First-principles data

Calculations on MoSi2 (I4/mmm) (C11b structure, in tension along [110], other stresses relaxed) with r2SCAN (remark: past the first instability in r2SCAN) yield a lowest phonon frequency at 12.5% tensile strain (small-supercell wavevectors, translational modes excluded, negative if imaginary) of -3.08 THz, a lowest phonon frequency at 15% tensile strain (small-supercell wavevectors, translational modes excluded, negative if imaginary) of -4.60 THz and a lowest phonon frequency at 17.5% tensile strain (small-supercell wavevectors, translational modes excluded, negative if imaginary) of -5.57 THz.
Calculations on hexagonal silicon carbide (P63mc, hexagonal) (4H structure, tensile strain applied along [10-11], other strain components free to relax) with r2SCAN yield a lowest phonon frequency at 17.5% tensile strain (small-supercell wavevectors, translational modes excluded, negative if imaginary) of 4.50 THz.